Calculated properties

| Crystal | System | Functional | R(Sb-Si) in the transition-state geometry, new bond [angstrom] | R(C-Si) in the transition-state geometry, new bond [angstrom] | TS bond length of the Sb–C bond that is cleaved [angstrom] | Lower bound on the imaginary frequency of the transition state [cm⁻¹] |
|---|---|---|---|---|---|---|
| otherwise H-covered Si(001)-2×1 with rebonded SB steps | reaction Sb(CH3)3(g) → Sb(CH3)2* + CH3* (dissociative adsorption) at two neighbouring rebonded atoms at a step's foot (bare Si and bare Si), 4.73 nm² cell | r2SCAN+rVV10 | 2.86 | 2.56 | 2.52 | 334 |